Computed values

We ran r2SCAN meta-GGA on Ti5RhGa6 (space group Immm) and found that its abs. cross section per particle volume (small sphere in water, 400–700 nm) is 16 μm²/μm³ and its abs. cross section per particle volume (small sphere in water, 700–1350 nm) is 5.0 μm²/μm³. When Ba4Se3Cl (space group I4/mmm) is calculated with r2SCAN+rVV10, the abs. cross section per particle volume (small sphere in water, 400–700 nm) is 0.62 μm²/μm³ and the abs. cross section per particle volume (small sphere in water, 700–1350 nm) is 25 μm²/μm³. When Ti4Rh5In (space group P4/mmm) is calculated with r2SCAN meta-GGA, the abs. cross section per particle volume (small sphere in water, 400–700 nm) is 10 μm²/μm³ and the abs. cross section per particle volume (small sphere in water, 700–1350 nm) is 5.7 μm²/μm³. We ran r2SCAN meta-GGA on AgGaAl2 (space group C2/c) and found that its abs. cross section per particle volume (small sphere in water, 400–700 nm) is 6.6 μm²/μm³ and its abs. cross section per particle volume (small sphere in water, 700–1350 nm) is 1.6 μm²/μm³. We ran r2SCAN+rVV10 on PtIrTe3 (space group R-3m) and found that its abs. cross section per particle volume (small sphere in water, 400–700 nm) is 16 μm²/μm³ and its abs. cross section per particle volume (small sphere in water, 700–1350 nm) is 7.1 μm²/μm³. When Ti4SiB (space group P4/mcc) is calculated with r2SCAN meta-GGA, the abs. cross section per particle volume (small sphere in water, 400–700 nm) is 14 μm²/μm³ and the abs. cross section per particle volume (small sphere in water, 700–1350 nm) is 6.4 μm²/μm³. When Y3Pt9GaB2 (space group P-3m1) is calculated with r2SCAN meta-GGA, the abs. cross section per particle volume (small sphere in water, 400–700 nm) is 15 μm²/μm³ and the abs. cross section per particle volume (small sphere in water, 700–1350 nm) is 3.7 μm²/μm³. When LuFe4B (space group P6/mmm) is calculated with r2SCAN meta-GGA, the abs. cross section per particle volume (small sphere in water, 400–700 nm) is 15 μm²/μm³ and the abs. cross section per particle volume (small sphere in water, 700–1350 nm) is 4.4 μm²/μm³. When La3Mg (space group I4/mmm) is calculated with r2SCAN meta-GGA, the abs. cross section per particle volume (small sphere in water, 400–700 nm) is 17 μm²/μm³ and the abs. cross section per particle volume (small sphere in water, 700–1350 nm) is 3.5 μm²/μm³. We ran r2SCAN meta-GGA on Nb2Rh2Pd (space group C2/m) and found that its abs. cross section per particle volume (small sphere in water, 400–700 nm) is 9.2 μm²/μm³ and its abs. cross section per particle volume (small sphere in water, 700–1350 nm) is 3.8 μm²/μm³. When Ba4Zn4N (space group I4/mmm) is calculated with r2SCAN meta-GGA, the abs. cross section per particle volume (small sphere in water, 400–700 nm) is 32 μm²/μm³ and the abs. cross section per particle volume (small sphere in water, 700–1350 nm) is 14 μm²/μm³. When MgRh7 (space group Fm-3m) is calculated with r2SCAN meta-GGA, the abs. cross section per particle volume (small sphere in water, 400–700 nm) is 9.0 μm²/μm³ and the abs. cross section per particle volume (small sphere in water, 700–1350 nm) is 1.5 μm²/μm³.